DFT results

r²SCAN+rVV10 with HSE06 band edges run on KLaTe2 [R-3m, #166], La-on-K antisite (remark: further charges may be stable) finished: number of unpaired electrons (q = +2) = 0.00, number of unpaired electrons (q = +1) = 1
r²SCAN with HSE06 band edges run on BaMoO3(SeO3) [P2_1/c, #14], O self-interstitial finished: (2+/1+) double donor level above the valence band = 0.69 eV, (2+/1+) double donor level below the conduction band = 3.73 eV, (1+/0) donor level above the valence band = 1.23 eV, (1+/0) donor level below the conduction band = 3.20 eV, (0/2-) transition level above the valence band = 2.47 eV, (0/2-) transition level below the conduction band = 1.95 eV